First-principles data

Task: estimate the ωB97M-V//ωB97X-D3(BJ) result for the gas-phase ion-pair formation e⁻ + YH(OMe)2 → Y(OMe)2⁺ + H⁻ + e⁻ (remark: not checked against measurements).
Answer: thermochemical reaction threshold ΔE(0 K) 7.68 eV